Computed values

PBEsol on rescaled r2SCAN geometries gives an unsupported (110) film with a thickness of 1.14 nm, made of TiSi₂ in Cmcm (20-layer slab, Si-terminated on both sides, outermost Si–Si interlayer spacing 0.40 Å before relaxation) (remark: this method missed its lab check on elements' work functions) a WF of 4.96 eV.
r2SCAN+rVV10 predicts that initially clean Ir(100) after adsorption of 10.2 S atoms per nm² (1.18 nm² supercell) (remark: this method missed its lab check on level shifts) has a work function (WF) of 5.25 eV and a work function change upon surface modification of -0.48 eV.
rev-vdW-DF2//r2SCAN+rVV10 predicts that initially clean Ru(10-10) after adsorption of 2.2 I atoms per nm² (0.92 nm² supercell) (remark: r2SCAN+rVV10 missed its lab check on level shifts; r2SCAN+rVV10's magnetism here may be an artefact) has a work function (WF) of 4.88 eV and a work function change upon surface modification of -0.13 eV.
DFT (r2SCAN) gives a free-standing [110] NW (diameter 1.07 nm) of ZrN in Fm-3m (wire stoichiometry Zr₁₂N₁₂, 24 atoms in the 1D unit cell) (remark: this method missed its lab check on elements' work functions; magnetic here, unlike the bulk, perhaps spuriously) a WF of 3.70 eV.
RPBE on rescaled PBEsol geometries gives a free-standing [100] NW (diameter 0.59 nm) of Ni in Fm-3m (periodic cell containing 9 atoms) (remark: this method missed its lab check on elements' work functions) a WF of 4.12 eV.
rev-vdW-DF2 gives surface-bound SiH on the (100) facet of rhodium (supercell area of 1.16 nm²) an electron work function at a surface coverage of 10.3 nm⁻² of 4.68 eV, an average QTAIM (Bader) charge per adsorbate at 10.3 nm⁻² of 0.82 e, an electron work function at a surface coverage of 12.0 nm⁻² of 4.45 eV, an average QTAIM (Bader) charge per adsorbate at 12.0 nm⁻² of 0.85 e, an electron work function at a surface coverage of 13.8 nm⁻² of 4.18 eV and an average QTAIM (Bader) charge per adsorbate at 13.8 nm⁻² of 0.86 e.
PBEsol on rescaled r2SCAN geometries gives a free-standing 1.04 nm thick (111) film of AuAl2 in Fm-3m (9 atomic layers, both faces Al-terminated and cut 0.87 Å above the next Au layer) (remark: this method missed its lab check on elements' work functions) a WF of 4.19 eV.
DFT (r2SCAN) predicts that a free-standing 0.74 nm diameter [10-10] nanowire of Pd2Al3 in P-3m1 (20 atoms per repeat, as Al12Pd8) (remark: this method missed its lab check on elements' work functions; partly reconstructed from the ideal cut; a lower structure may have been missed) has a WF of 4.37 eV.
PBEsol on rescaled r2SCAN geometries gives an unsupported (101) film with a thickness of 1.19 nm, made of MoSi₂ in I4/mmm (atomic layers: 12, termination: Si on Mo (both surfaces), as-cut outer layer spacing: 0.99 Å, adsorbate: O (ordered, top surface), coverage: 7.4 atoms/nm²) (remark: this method missed its lab check on elements' work functions) a (Φ_top + Φ_bottom)/2 of 5.72 eV.
RPBE//r2SCAN+rVV10 predicts that initially clean Nb(110) after adsorption of 3.3 H atoms per nm² (0.92 nm² supercell) (remark: r2SCAN+rVV10 missed its lab check on level shifts) has a work function (WF) of 4.31 eV and a work function change upon surface modification of -0.08 eV.
rev-vdW-DF2//r2SCAN+rVV10 predicts that the (010) face of orthorhombic NiSi (Pnma, b shortest), initially bare, with sulfur adsorbed at an areal density of 10.6 atoms nm⁻² (1.13 nm² supercell) (remark: a rebuilt layer, which a real surface needn't reach; the starting surface has a lower form) has a work function (WF) of 5.51 eV and a work function change upon surface modification of 0.64 eV.
rev-vdW-DF2 gives CH₃O adlayer on the Al-terminated NiAl (100) facet (supercell area of 1.0 nm²) (remark: the surface itself rearranges; at best metastable in rev-vdW-DF2; may be far too high, as forms that rebuild the surface were set aside) an electron work function at a surface coverage of 13.1 nm⁻² of 2.49 eV and an average QTAIM (Bader) charge per adsorbate at 13.1 nm⁻² of -0.90 e.